Crystal  Space group  System  Functional  Result
Y3PtZn2  P4/mmm  -  HSE06  density of states within about 0.2 eV of the Fermi level 0.501 states/eV per atom; shear modulus (Hill average) 38.97 GPa; Young's modulus (Hill average) 99.76 GPa; elastic constant C11 118.6 GPa; elastic constant C12 59.27 GPa; elastic constant C13 54.32 GPa
Ba2AuIn3  Cm  at 8 GPa  PBEsol  density of states within about 0.2 eV of the Fermi level 0.641 states/eV per atom
GaBNAs  P$\bar{6}$m2, no. 187  biaxial ε$_{∥}$ = +0.5%, (0001) plane  PET-OMAD-S+D3(BJ) (machine-learned potential)  volume 15 Å³/atom
Cu3SeF2  Immm  -  PBEsol  lowest optical phonon at the zone centre (negative if imaginary) -76.55 cm⁻¹